1. V2AlC (space group P63/mmc), Pt on Al's site: r²SCAN local magnetic moment on Pt 0 Bohr magnetons, trace of the relaxation volume tensor 2.3 Å³, d_min(Pt-V) 2.76 angstrom, d_min(Pt-Al) 2.79 angstrom